RuIr2B2 (10-10) (P63/mmc) was studied in r2SCAN meta-GGA, where its surface energy equals 2.29 J/m².